{"compound": "orthorhombic GaAu2Ca", "space_group": "Pnma", "method": "r2SCAN meta-GGA", "ρ [g/cm3]": 10.29, "energy above the convex hull of competing phases [meV per atom]": -9, "E_coh [eV atom⁻¹]": 3.61, "total DOS at the Fermi energy [per eV per atom]": 0.26}
{"compound": "orthorhombic GaNbTi2", "space_group": "Cmcm", "method": "r2SCAN meta-GGA", "ρ [g/cm3]": 6.55, "energy above the convex hull of competing phases [meV per atom]": -7, "E_coh [eV atom⁻¹]": 5.01, "total DOS at the Fermi energy [per eV per atom]": 0.78}